DFT results

[vdW-DF3-opt1] Cs2As2P (Fmmm, no. 69): cell volume per atom = 37 Å³/atom
[GGA-PBEsol] CoNi3 (Imm2, no. 44): total magnetic moment per atom = 0.9 μ_B/atom; vs experimental value: CoNi3 (Fm-3m): saturation moment per atom = 0.9 μB (extrapolated to 0 K and infinite field, magnetic induction)